DFT results

AlGeTe3 (P-31m) | r²SCAN+rVV10 | compression modulus 29 GPa
Ba5 H1 Sb3 (#140) | r2SCAN meta-GGA | compression modulus 26 GPa
Hf4ON (P21/c) | r2SCAN meta-GGA | compression modulus 187 GPa
Ag2TeS3 (Cc) | r²SCAN+rVV10 | compression modulus 31 GPa
Cs2ZrF6 (P-3m1) | r2SCAN meta-GGA | compression modulus 25 GPa
Ti-Pt-In compound Ti6PtIn (#225) | r2SCAN meta-GGA | compression modulus 131 GPa
strontium magnesium hydride SrMgH4 (#36) | r2SCAN meta-GGA | compression modulus 41 GPa
titanium niobium nitride TiNb3N4 (#221) | r2SCAN meta-GGA | compression modulus 319 GPa